Q: What does r2SCAN meta-GGA give for Ti_Si at the C core of the 30° Shockley partial dislocation in SiC (silicon carbide) (space group F-43m, no. 216) (Burgers vector 1/6⟨112⟩, line along ⟨110⟩, glide plane (111), core structure: glide set, with its core atoms paired along the line, one defect per 12.3 Å of line) (remark: this method missed its lab check in Si)?
A: The binding energy to the dislocation (positive = attractive) at a Fermi level 0.49 eV above the VBM is 0.75 eV and the binding energy to the dislocation (positive = attractive) at a Fermi level 1.72 eV above the VBM is 0.75 eV.

Task: estimate the dielectric-dependent r2SCAN hybrid on r2SCAN geometries result for interstitial Cr at the Frank partial of vacancy type in Si (space group Fd-3m) (Burgers vector 1/3⟨111⟩, line along ⟨110⟩, fault plane (111), core structure: 5/7 ring, with every atom fourfold, one defect per 15.4 Å of line) (remark: the same calculation in r2SCAN missed its lab check).
Answer: binding energy to the dislocation in charge state +1 (positive = attractive) 0.51 eV